epsilon-SnAg$_{3}$ (space group #59), +2% (001) biaxial strain | SCAN+rVV10 (remark: doubtful) | ΔE vs. the undeformed cell 6.119 meV/atom